First-principles data

r2SCAN gives an H atom (neighbours Ga at 1.59 Å (which has 3 O), Zn at 1.84 Å (4 O); nearest O at 2.50 and 2.75 Å) at an O vacancy holding one H (charge 0; as H on metal; the missing O was bonded to 1 In, 1 Ga and 1 Zn; nearest metals Ga at 1.8 Å, Zn at 2.1 Å, In at 2.5 Å, Zn at 2.7 Å and Zn at 3.2 Å) in amorphous InGaZnO4 (remark: a learned potential made the glass; it may ionize in a larger cell; this form is never the stable one in HSE06) a s-orbital spin population in the atom's PAW sphere of 0.004 electrons.